First-principles data

bond-order (force field) gives ordered Cd$_{0.5}$Zn$_{0.5}$Te (Pmn2$_1$) (+2% equibiaxial strain in (001)) an energy relative to the unstrained structure of 6.517 meV/atom and a mean in-plane stress σ$_∥$ (positive = tensile) of 1.666 GPa.